First-principles data

Within r2SCAN+rVV10, TiSi2(010) [Fddd] grown on CuI(110) [F-43m] (remark: this method failed a lab check: work of separation) is found to have a work of separation per unit area of 1.07 J m-2. CdSe(111)A [F-43m] grown on Cs2O(0001) [R-3m] was studied in r2SCAN+rVV10, where its work of separation per unit area equals 0.369 J m-2, its minimum distance across the interface d_min equals 3.93 Å and its dipole potential step across the interface equals 1.49 eV. R-3m Th3N4(0001) on P42/mnm SnO2(100) was studied in r2SCAN+rVV10, where its work of separation per unit area equals 1.56 J m-2, its minimum distance across the interface d_min equals 2.10 Å and its dipole potential step across the interface equals -1.50 eV. Within r2SCAN+rVV10, C2/m ZnV2O6(001) on Fm-3m CaF2(111), fit 2 is found to have a work of separation per unit area of 0.721 J m-2, a minimum distance across the interface d_min of 2.07 Å and a dipole potential step across the interface of 0.747 eV.